Simulation summary

Calculations on MgAgAs-type YbPdSb with HSE yield a DOS near EF (about ±0.4 eV) of 1.172 states/eV per atom.

With DFT-LDA, we obtain for Rh3Ir (space group I4/mmm) a DOS near EF (about ±0.4 eV) of 1.255 states/eV per atom.

With vdW-DF-cx, we obtain for Co4NiAg (space group Amm2) a DOS near EF (about ±0.4 eV) of 1.066 states/eV per atom, a spin polarization ratio near the Fermi energy of -67.89 % and a highest spin moment of any atom of 1.638 μ_B.

With OFR2, we obtain for α′-CoFe a DOS near EF (about ±0.4 eV) of 0.689 states/eV per atom, a spin polarization ratio near the Fermi energy of -57.87 % and a highest spin moment of any atom of 2.807 μ_B. As measured, it has an ordered moment of 3.05 μB (ordered CsCl type, for Fe, approximate).

Calculations on Zr4Mn3Rh (space group P4/mmm) with DFT-LDA yield a DOS near EF (about ±0.4 eV) of 1.167 states/eV per atom and a spin polarization ratio near the Fermi energy of -39.90 %.

With r2SCAN+rVV10, we obtain for Cu3Ag3Al2 (space group P21/m) (superlattice with a 2 + 2 repeat) a DOS near EF (about ±0.4 eV) of 0.281 states/eV per atom.

Calculations on Ti2In (space group Cmcm) with r²SCAN yield a DOS near EF (about ±0.4 eV) of 0.951 states/eV per atom.

Calculations on MoRuCo (space group P63/mmc) with r2SCAN-L (remark: doubtful: the average over energy may be far from the value at the Fermi level itself, and can even change the other way) yield a DOS near EF (about ±0.4 eV) of 0.776 states/eV per atom.